DFT results

Cu in Fm-3m, gallium as a solute on the (111) face, unreconstructed vicinal (557), A-type steps, 12.4 Å terraces, Ga substituting for a surface-layer Cu atom at the step foot, one per 7.6 Å of step length / PBEsol / height h above the ideal (unrelaxed) step edge: -1.88 Å / Δx from the unrelaxed step edge (+x towards the lower terrace): 1.57 Å / closest Ga-Cu contact: 2.48 Å
W in Im-3m, manganese as a solute on the (110) face, surface: vicinal (5 4 -1), unreconstructed, step direction: [1-11], terrace width: 11.6 Å, line density: 1 Mn per 8.2 Å of step, site: step foot, top layer, substituting W / PBEsol / height h above the ideal (unrelaxed) step edge: -2.28 Å / Δx from the unrelaxed step edge (+x towards the lower terrace): 1.28 Å / closest Mn-W contact: 2.61 Å